Calculated properties

Crystal; Space group; Case; Theory; Remark; Calculated band gap [eV]
HfPb2GeO8; Cmm2; -; TPSSh; -; 1.25
SrCaMgPSb; Cmc21; on the lattice of SrCaMgAsSb; HSE06; -; 1.57
Si3Se4; Pbam; +1.6% uniaxial strain along [010]; HSE06; -; 0.00
ordered Ba0.75Sr0.25O; Pm-3m; -; HSE03; -; 3.20
Mg2Ga3AlO8; R3m; -2.25% biaxial strain in the (0001) plane; HSE06; -; 5.18
SrIn2P2; R-3m; -; CAM-B3LYP; -; 3.12
GaAl2P3; P3m1; -3.6% biaxial strain in the (0001) plane; HSE06; -; 1.84
FrRuCl2F4; P-1; -; PBEsol; not the ground state; 0.56
Cs2NaIrO6; Fm-3m; -; TASK; -; 0.94
BiScO3; R3c; on the lattice of BiGaO3; r²SCAN; -; 3.49
Hf4GaPbAs6; I-42m; -; r²SCAN; -; 0.00
Zr3Si3N8; R-3m; -; HSE06; -; 2.12